{"formula": "in-plane Cl diffusion at the Ir(111)/TiN(111) coincidence interface (Ti-terminated TiN)", "case": "matched at 16:13 surface cells, rotated by 13.9°, TiN strained by 0.8% and 0.8%", "xc": "RPBE", "remark": "the same calculation in r2SCAN missed its lab check; an idealized interface", "migration barrier of the pair of substitutional Cl and a vacancy on Ir sites (along [-101]) [eV]": 3.56, "migration barrier of the pair of substitutional Cl and a vacancy on Ir sites (along [1-21]) [eV]": 3.56, "migration barrier of the Cl interstitial or interstitialcy (along [-101]) [eV]": 1.80, "migration barrier of the Cl interstitial or interstitialcy (along [1-21]) [eV]": 1.80}